Within LAK on r2SCAN geometries, an O atom (bonded to 1 In, 2 Ga and 1 Zn; 3.78 Å from the defect) at an O vacancy holding two H (charge +2; as one H on metal and a hydroxyl; the missing O was bonded to 3 Ga; nearest metals Ga at 1.6 Å, Ga at 2.1 Å, Ga at 2.7 Å, Ga at 2.9 Å and In at 3.4 Å) in a-InGaZnO4 model prepared by cooling at 3 K/ps (remark: such values missed their lab check; a learned potential made the glass; includes a lasting rearrangement of the glass) is found to have a ¹⁷O C_Q of -2.86 MHz.